DFT results

ZnCdSn2O6 (space group Cm), -2.25% uniaxial strain along [001] by LAK → theoretical direct gap Eg,dir 1.600 eV
TaNbO5 (space group P2/m), +1.5% biaxial strain in the (001) plane by HSE06@PBE → theoretical direct gap Eg,dir 4.463 eV
wurtzite BAs (space group P63mc), +1.2% biaxial strain in the (0001) plane by r2SCAN → theoretical direct gap Eg,dir 2.145 eV [expt.: unstrained BAs (F-43m): smallest direct gap 4.12 eV (298 K, ellipsometry)]
ordered Mg₀.₅Cd₀.₅S₀.₇₅Se₀.₂₅ (space group Cmmm) by HSE03 → theoretical direct gap Eg,dir 0.805 eV
karrooite (MgTi2O5) (space group Cmcm) by revPBE → theoretical direct gap Eg,dir 2.882 eV [expt.: band gap 3.4 eV (pseudobrookite)]
ordered In₁.₅Ga₀.₅O₃ (space group R3), biaxial ε∥ = -2.4%, (0001) plane by GW (G0W0 from PBE) → theoretical direct gap Eg,dir 2.969 eV
ordered CdS₀.₅Te₀.₅ (space group Cm) by r2SCAN → theoretical direct gap Eg,dir 0.582 eV
ordered Al₀.₇₅Ga₀.₂₅P (space group P-43m), ε_[001] = +1.5%, uniaxial by PBE+D4 → theoretical direct gap Eg,dir 1.568 eV
GaTiTaO₆ (space group P4₂nm), pressurized to 5 GPa by r2SCAN0 → theoretical direct gap Eg,dir 4.570 eV
InYAl₄N₆ (space group P3m1) by HSE06@PBE → theoretical direct gap Eg,dir 2.694 eV
Al3BAs4 (space group Cm) by PBEsol → theoretical direct gap Eg,dir 0.378 eV
ordered Sn₀.₃₇₅Si₀.₆₂₅ (space group P-43m), ε_[111] = +2.4%, uniaxial by PBE → theoretical direct gap Eg,dir 0.558 eV